Computed values

## Si vacancy near the interface of HfO2/SiO2 on Si0.75Ge0.25(001) strained to Si, interface 1 (upper (001) face of Si0.75Ge0.25 under SiO2), 3.1 Å into Si0.75Ge0.25
TASK results
remark: one site in one model; shallow levels aren't counted; the defect moves or rebonds away from this site
thermodynamically stable charge state for all Fermi levels in the Si0.75Ge0.25 gap: -4 e

## 3C polytype of SiC (F-43m) in which arsenic substitutes for 1.56% of the carbon atoms (7.6×10²⁰ dopants per cm³), periodically doped with neutral impurities, r2SCAN cell parameters from before doping, excluding SOC
TASK on r2SCAN geometries results
remark: not checked against measurements
Fermi velocity relative to that of the undoped band, corrected for supercell zone folding: 1.01
Fermi-surface spectral weight of the unfolded band: 90 %
As character of the band at the Fermi surface: 1.8 %
contribution of the replaced host atom to the band at the Fermi surface before doping: 0.4 %

## first transition state in the aqueous cleavage of the Si-Si bond of SiH2(SiH3)-SiH3 (a cluster model of silicon) by H2F3⁻, 3 further explicit waters, etchant at 1 mol/L, associative path; at this point: Si-F forms and 2 H transfers
ωB97M-V/SMD//B3LYP-D4 results
WBI(Si–Si_leaving): 0.99
partial charge on the central Si from IAO population analysis: 0.40 e
net atomic charge of the leaving Si from IAO population analysis: 0.36 e
Wiberg index of the developing Si···F bond: 0.18

## clean tungsten (110) surface, reaction WCl5 → WCl4* + Cl*, 1.13 nm² supercell, gas pressure 10 Pa
transition-state theory on r2SCAN+rVV10 results
remark: this method missed its lab check on sticking probabilities; a lower, reacted state exists; an upper limit; no saddle was found
log10 of the reactive uptake coefficient at 250 °C: 0.0

## amorphous InGaZnO4, In atom (with a share of the trapped electrons; neighbours O at 2.11, 2.18, 2.49 and 2.52 Å; nearest metal Ga at 2.72 Å; 3.25 Å from the defect) at interstitial H (charge -1; as a hydroxyl; nearest metals Ga at 2.6 Å, Zn at 2.6 Å, Zn at 2.7 Å, In at 3.0 Å and Ga at 3.2 Å)
HSE06 on r2SCAN geometries results
remark: such values missed their lab check, which had only other elements; a learned potential made the glass; it may ionize in a larger cell; metals trap two of the electrons, and in HSE06 such forms are almost never as stable as charge +1; includes a lasting rearrangement of the glass
indium-115 quadrupolar coupling C_Q: -399 MHz
EFG asymmetry parameter η: 0.71

## gas-phase reaction AlF2 → AlF + F
a collision-limit estimate on ωB97M-V//PBE0-D3(BJ) results
remark: not checked against measurements
log10 of the upper limit to the high-pressure-limit rate constant (s⁻¹) at 200 °C: -30.5
log10 of the upper limit to the high-pressure-limit rate constant (s⁻¹) at 300 °C: -22.4
log10 of the upper limit to the high-pressure-limit rate constant (s⁻¹) at 400 °C: -16.8

## formation of Ni(TMEDA)Cl* and Al(C2H5)3Cl* from Ni(TMEDA)Cl2* and Al(C2H5)3* over Al/Ni-terminated NiAl(110), tmeda: tetramethylethylenediamine
r2SCAN+rVV10//rev-vdW-DF2 results
remark: the same calculation in rev-vdW-DF2 missed its lab check; only an estimate, as no saddle converged; further bonds break past the saddle
Ea relative to separately adsorbed reactants: 0.60 eV

## H(ads) on bare Mo(110), atomic adsorption, 0.89 adsorbates per nm²
RPA@PBEsol//r2SCAN+rVV10 results
remark: not checked against measurements
adsorption energy (negative if bound): -3.03 eV

## gaseous RhCp(NMe3), name: (cyclopentadienyl)(trimethylamine)rhodium
ωB97M-V//ωB97X-D3(BJ) results
triplet-to-singlet electronic energy change: 0.23 eV

## Si(CH3)3(OC(CH3)(CHC(CH3)(O)))* → acac* + Si(CH3)3* on Ir(111), acac: acetylacetonate
harmonic transition-state theory on RPBE//rev-vdW-DF2 results
common logarithm of the rate constant of the back reaction in s⁻¹ per site, at 300 °C and unit coverages: -0.7
log10 of the reactive uptake coefficient per gas-surface collision at T = 300 °C: -23.0

## amorphous Al2O3 with 7.2 OH per nm², F atom (bonded to W; one of 6 alike) of intact adsorbed WF6, coverage 0.90 per nm²
r2SCAN on r2SCAN+rVV10 geometries results
remark: one small patch, and a learned potential made the glass; the surface is metastable, as it has a lower form; a bond of the surface opens; less sure, as electrons probably drifted into a level that the hole pulls down
atoms-in-molecules (AIM) charge on F with the core vacancy present and its charge counted: 0.06 e
screening electrons gained by the adsorbate with the core hole (Bader count, which overstates charge transfer): 0.20

## P21/c ZrO2, at the equilibrium lattice parameters
LDA results
smallest pseudocubic lattice constant: 5.085 Å
intermediate pseudocubic lattice parameter: 5.182 Å
maximum pseudocubic lattice parameter: 5.241 Å